First-principles data

Formula, Space group, Case, Method, Remark, Result
GaN(0001) with an overlayer of Al₂O₃, -, O atom (bonded to 3 Al at 1.77 to 2.08 Å; 3.0 Å from the defect's centre; 3.4 Å into the amorphous Al2O3 from the interface at the Ga face (0001) of GaN) at an O vacancy (charge +2; 0.8 Å into the amorphous Al2O3 from the interface at the Ga face (0001) of GaN) in a stack, PBEsol ΔSCF on HSE06 geometries, atoms' shifts narrowly missed their lab check; one small model of the interface; the glass has partly ordered; includes a wider rearrangement of the stack, EB − ⟨EB⟩ for O 1s (average taken inside the amorphous Al₂O₃ without the defect) 0.09 eV; ΔE_init(O 1s) relative to the mean binding energy inside defect-free a-Al₂O₃ 0.55 eV; final-state relaxation component of the oxygen 1s photoemission shift from the average line inside the amorphous Al₂O₃ before the defect is introduced -0.46 eV
zircon-type HfSiO₄, -, "Ti-on-Hf substitution, charge 0, atom: O with 1 Si at 1.63 Å, 1 Ti at 2.04 Å and 1 Hf at 2.29 Å, 2.0 Å from the defect", PBEsol ΔSCF on r2SCAN geometries, such values missed their lab check, O 1s core-level binding energy shift from the defect-free crystal -0.15 eV
atomistic model 2 of SiO₂ on the basal planes of 4H-SiC, -, O atom (bonded to 2 Si at 1.63 to 1.64 Å with an angle of 125°; 3.1 Å from the defect's centre; 2.6 Å into the amorphous SiO2 from the interface at the Si face (0001) of 4H-SiC) at a Si dangling bond (backed by three C) with added F (charge 0; 0.1 Å into the 4H-SiC from the interface at the Si face (0001) of 4H-SiC) in a stack, HSE06 ΔSCF, atoms' shifts narrowly missed their lab check; one small model of the interface, EB − ⟨EB⟩ for O 1s (average taken inside the amorphous SiO₂ without the defect) -0.62 eV
orthorhombic-phase (100) Hf₀.₅Zr₀.₅O₂ on top of a-SiO₂, -, O atom (bonded to 2 Zr at 2.04 to 2.17 Å and 1 Hf at 2.15 Å; 2.4 Å from the defect's centre; 1.9 Å into the orthorhombic Hf0.5Zr0.5O2 from the interface) at interstitial H (charge -1; 0.4 Å into the amorphous SiO2 from the interface) in a stack, r2SCAN ΔSCF on HSE06 geometries, atoms' shifts narrowly missed their lab check; one small model of the interface; the alloy is an ordered stand-in, core-level O 1s binding-energy shift (relative to the mean line inside the orthorhombic Hf0.5Zr0.5O2 without the defect) -0.35 eV
SiO2 on Si0.75Ge0.25(001) strained to Si, -, "O atom (bonded to 2 Si at 1.60 to 1.64 Å with an angle of 146°; 3.2 Å from the defect's centre; 0.8 Å into the amorphous SiO2 from the interface) at a Si dangling bond (backed by two Si and one Ge, a model of the Pb1 centre) (charge -1; 0.7 Å into the Si0.75Ge0.25 from the interface) in a stack", PBEsol ΔSCF on HSE06 geometries, atoms' shifts narrowly missed their lab check; one small model of the interface; the alloy is an ordered stand-in, "O 1s CLS vs. the same atom with the defect absent -0.63 eV; initial-state term of ΔEB(O 1s) relative to the same atom in the defect-free model -0.54 eV; screening part of the defect-induced O 1s core-level shift (same atom, with vs. without the defect) -0.09 eV"
amorphous gallium zinc oxide with an atomic Ga:Zn ratio of 5:1, -, "O atom (neighbours Ga at 1.88 Å (which has 4 O), Ga at 1.98 Å (4 O), Ga at 2.05 Å (5 O), Zn at 2.15 Å (4 O); 3.74 Å from the defect) at an O vacancy holding one H (charge -1; as H on metal; the missing O was bonded to 3 Ga; nearest metals Ga at 1.3 Å, Ga at 2.0 Å, Ga at 2.4 Å, Ga at 3.0 Å and Ga at 3.5 Å)", r2SCAN ΔSCF, "not checked against measurements; a learned potential made the glass; metals trap two of the electrons, and in HSE06 such forms are almost never as stable as charge +1; without the cell's charged background, about 0.2 eV higher per unit of positive charge", O 1s binding energy relative to the average for oxygen in the defect-free film 0.27 eV
amorphous InGaZnO4 of low density (4.75 g/cm³), -, "O atom (of a hydroxyl; neighbours Zn at 2.00 Å (which has 3 O), Zn at 2.04 Å (5 O); H at 0.968 Å; 0.97 Å from the defect) at interstitial H (charge -1; as a hydroxyl; nearest metals Zn at 2.5 Å, Zn at 2.5 Å, Zn at 3.2 Å, Ga at 3.6 Å and In at 3.6 Å)", HSE06 ΔSCF on r2SCAN geometries, "a learned potential made the glass; metals trap two of the electrons, and in HSE06 such forms are almost never as stable as charge +1; without the cell's charged background, about 0.2 eV higher per unit of positive charge", O 1s binding energy relative to the average for oxygen in the defect-free film 0.19 eV
amorphous In-Ga-Zn oxide (In:Ga:Zn = 3:2:1), -, "O atom (neighbours In at 2.16 Å (which has 5 O), In at 2.17 Å (6 O), In at 2.28 Å (4 O), In at 2.59 Å (5 O); 3.4 Å from the defect) at an O vacancy (charge 0; the missing O was bonded to 2 In and 2 Ga; nearest metals In at 2.1 Å, In at 2.1 Å, Ga at 2.1 Å, Ga at 2.4 Å and In at 3.5 Å)", r2SCAN ΔSCF, not checked against measurements; a learned potential made the glass, O 1s binding energy relative to the average for oxygen in the defect-free film -1.23 eV
adsorbate-free W (110) facet, -, "O atom (in OH; bonded to H, and to 3 W of the surface; one of 2 alike) of reacted H2O2 (split into 2 × OH (on W)), coverage 0.88 per nm²", RPBE ΔSCF on r2SCAN+rVV10 geometries, not checked against measurements; other products may be lower, "shift in oxygen 1s binding energy from that of oxygen bonded to hydrogen and oxygen in H₂O₂ vapour, once the work function of the surface without the adsorbate is added -3.46 eV"
monoclinic HfO₂, P2₁/c, "Ru-on-Hf substitution, charge -2, atom: O with 3 Hf at 2.06 to 2.11 Å, 2.9 Å from the defect", PBEsol ΔSCF on r2SCAN geometries, such values missed their lab check, O 1s core-level shift relative to the same site in the perfect crystal -1.10 eV; O 1s binding energy minus its site-averaged value in the defect-free lattice -0.86 eV
"La₂O₃(0001) (hexagonal, hydroxylated, 10.0 OH/nm²)", -, "surface O atom (bonded to H and 2 La, and to Mo of the adsorbate; donating an H bond to O; 0.3 Å below the adsorbate-free surface's top heavy atom) beside the adsorbed product of the step O-H* + MoO2Cl2 → O-MoO2Cl* + HCl, coverage 0.83 per nm²", HSE06 ΔSCF on r2SCAN+rVV10 geometries, "its lab check passed, but had no case like this; one of several forms of this termination; the surface is metastable, as it has a lower form; the substrate's O line converged slowly; the product may have lower forms; a little less sure, as it converged slowly", O 1s CLS relative to the substrate component 3.32 eV
a-Al₂O₃/a-InGa₃Zn₂O₈ stack, -, O atom (bonded to 3 Ga at 1.83 to 1.93 Å; 6.1 Å into the amorphous InGa3Zn2O8 from the interface) in a stack, r2SCAN ΔSCF on HSE06 geometries, atoms' shifts narrowly missed their lab check; one small model of the interface, O 1s XPS peak shift towards higher binding energy from the average position inside the amorphous InGa₃Zn₂O₈ 0.51 eV
"Ir(111), with a quarter layer of O in fcc hollows (2×2)", -, "O atom (in O2; bonded to O, and to Ir of the surface) of reacted O3 (split into O2 (on Ir) and O (on Ir)), coverage 0.98 per nm²", RPBE ΔSCF on r2SCAN+rVV10 geometries, not checked against measurements; other products may be lower, "core-level O 1s binding-energy shift (relative to O bonded to 2 O in gaseous O3, after adding the adsorbate-free surface's work function) -10.84 eV"
bare C54-TiSi2(001), -, "O atom (bonded to Si and Ti of the surface; one of 2 alike) of reacted O3 (split into 3 × O (on Si and Ti)), coverage 0.64 per nm²", PBEsol ΔSCF on r2SCAN+rVV10 geometries, "not checked against measurements; the thin slab distorts; the surface is metastable, as it has a lower form; other products may be lower", O 1s core-level shift vs. O-bonded O in gaseous O₃ (adsorbate-free surface work function added to the binding energy) -7.55 eV
clean (101̄0)-oriented AlN surface, -, "O atom (bonded to H and O, and to Al of the surface) of intact adsorbed H2O2, coverage 1.08 per nm²", PBEsol ΔSCF on r2SCAN+rVV10 geometries, "not checked against measurements; at best metastable, as a reacted form is lower; less sure, as electrons probably drifted into a level that the hole pulls down", O 1s core-level shift with respect to O bound to H and another O in gaseous H₂O₂ -1.23 eV
adsorbate-free Mo (110) facet, -, "O atom (in O2Ru; bonded to Ru, and to 3 Mo of the surface; one of 2 alike) of reacted RuO4 (split into ORu (on Mo) and 3 × O (on Mo)), coverage 0.89 per nm²", RPBE ΔSCF on r2SCAN+rVV10 geometries, not checked against measurements; other products may be lower, ΔBE(O 1s) vs. O bonded to Ru in RuO₄(g) (adsorbate-free surface work function Φ added) -4.07 eV